crystal & system & method & remark & result \\
\hline
otherwise H-covered Si(001)-2×1 & band of the bend of GeH bonded to Cl and two Si (the higher in wavenumber of 2 such; one mode per cell) at the reacting site before the step Cl* + H* → HCl(g) (with one atom from each of two neighbouring top atoms that aren't dimerised (GeH-Cl and GeH-H); each site atom also has an outer H), 2.4 nm² cell & rev-vdW-DF2 & - & harmonic wavenumber 666 cm-1 \\
α-cristobalite SiO2(101) with 4.9 NH2 per nm² & band of the symmetric C-H stretch of CH3 bonded to Si (3 modes per cell) at the reacting site after the step N-H* + SiMe3(NMe2) → N-SiMe3* + HNMe2, 1.6 nm² cell & GGA-PBEsol & such values missed their lab check in r2SCAN+rVV10; one of several forms of this termination; the product may have lower forms & harmonic wavenumber (intensity-weighted mean) 2944 cm-1 \\